Calculated properties

- the reaction SiCl3F* → SiCl2F* + Cl* on Si-terminated hexagonal MoSi2(10-11): RPBE//rev-vdW-DF2 transition-state energy referenced to the vapor-phase reactant 1.23 eV
- Ni-doped tetragonal (P42/nmc) HfO2 with Ni on 9.38% of cation sites and compensating vacancies on 4.69% of O sites, stress-free, one quasi-random Hf29Ni3O61 cell: HSE06 on r2SCAN+rVV10 geometries (remark: not checked against measurements; the tetragonal cell is distorted, and is tetragonal only on average) theoretical bandgap (counting any defect levels) 4.63 eV